* V₂Te (P4/nmm), S_{Te}, substitution level 1/8: r²SCAN+D3(BJ) electronic density of states near the Fermi level (within about 0.4 eV) 0.769 states/eV per atom
* GaPdLaN (P4/nmm), neutral Ga_{Pd}, supercell size: 32 atoms: HSE06 electronic density of states near the Fermi level (within about 0.4 eV) 0.255 states/eV per atom
* Si₆C₅Ge (Pm): r²SCAN electronic density of states near the Fermi level (within about 0.4 eV) 0.074 states/eV per atom
* In₂AuBaGe (I4mm), neutral V_{Au}, supercell size: 25 atoms: r²SCAN+SOC electronic density of states near the Fermi level (within about 0.4 eV) 0.358 states/eV per atom
* Ba3Ag8Ga3 (P-1), neutral Ba vacancy (18-fold site), 28-atom cell: HISS electronic density of states near the Fermi level (within about 0.4 eV) 0.368 states/eV per atom
* CaAg2 (Imma), Hf substituting for Ca, 1 in 8: LDA electronic density of states near the Fermi level (within about 0.4 eV) 0.517 states/eV per atom
* NiPd₂Sc (P4/mmm), neutral Ni_{Sc}, supercell size: 32 atoms: r²SCAN electronic density of states near the Fermi level (within about 0.4 eV) 0.701 states/eV per atom, spin polarization near the Fermi level -51.39 %, total spin moment per cell 5.614 μ_B, largest local spin magnetic moment μ_spin 1.138 μ_B
* Al₇Ni₂Co₅ (P1̄), neutral V_{Ni}, supercell size: 28 atoms: r²SCAN+rVV10 (remark: doubtful) electronic density of states near the Fermi level (within about 0.4 eV) 0.328 states/eV per atom, spin polarization near the Fermi level 7.94 %, total spin moment per cell 2.085 μ_B, largest local spin magnetic moment μ_spin 0.974 μ_B
* In₂RhS₄ (Imma): r²SCAN electronic density of states near the Fermi level (within about 0.4 eV) 0.251 states/eV per atom
* ZrSc₆S₈ (Fm3̄m), neutral Zr_{Sc}, supercell size: 30 atoms: r²SCAN electronic density of states near the Fermi level (within about 0.4 eV) 0.488 states/eV per atom
* Ga₃Rh₂Sr₂ (C2/m), Co_{Rh}, substitution level 1/8: r²SCAN (remark: doubtful: the cells may differ in a second way, such as a distortion that only some of them made, so their differences needn't come from the stated change) electronic density of states near the Fermi level (within about 0.4 eV) 0.424 states/eV per atom
* Ga₃AuSc₂ (P3m1), neutral V_{Au}, supercell size: 36 atoms: r²SCAN electronic density of states near the Fermi level (within about 0.4 eV) 0.351 states/eV per atom